Computed values

| compound | space group | functional | result |
|---|---|---|---|
| Li$_3$Ce$_3$PaSe$_8$ | R$\bar{3}$m | r2SCAN+rVV10 | VB1–VB2 splitting in the spin channel of the VBM 0.27 eV; separation of the valence-band edges of the two spin channels 1.69 eV |
| CuZn(SO4)2 | P21/c | DFT (r2SCAN) | bulk modulus B$_0$ 71 GPa |
| CrOSe | C2/m | DFT (r2SCAN) | Néel temperature T$_N$ 196 K; MFA critical temperature T$_c$ 261 K; θ$_{CW}$ 4.3 K; magnon bandwidth 70 meV; maximum magnon velocity v$_{max}$ 13 km/s; slowest spin-wave velocity v$_{sw}$ 9.0 km/s |
| Ir$_2$PdZn$_8$ | Cmmm | DFT (r2SCAN) | spectral width of the hyperbolic regime 0.00 eV; average interband dielectric loss factor ε″ over the 800–2500 nm band 43 |
| La$_2$Zn$_3$Al$_6$ | P$\bar{6}$2m | DFT (r2SCAN) | La 5d PDOS at E$_F$ (states/eV/La atom) 0.68; La 4f PDOS at E$_F$ (states/eV/La atom) 0.053; Zn 3d PDOS at E$_F$ (states/eV/Zn atom) 0.011; Al 3p PDOS at E$_F$ (states/eV/Al atom) 0.16 |
| Pd$_4$Ag$_3$Zn | I4/mmm | DFT (r2SCAN) | unscreened plasma energy of the conduction electrons 5.52 eV; minimum Drude plasma frequency over polarization directions 5.30 eV; −ε$_1$/ε$_2$ at 633 nm 0.38; solar absorptance α$_s$ (opaque) 37 %; luminous transmittance of a 10 nm thick film 27 %; spectral width of the hyperbolic regime 0.00 eV |
| ordered Sr$_{0.5}$Ca$_{0.5}$O$_2$ | C2/m | DFT (r2SCAN) | electron effective mass 0.75 m_e |
| AlRhF$_6$ | R$\bar{3}$ | hybrid DFT (HSE06) | theoretical VBM–CBM gap 4.38 eV |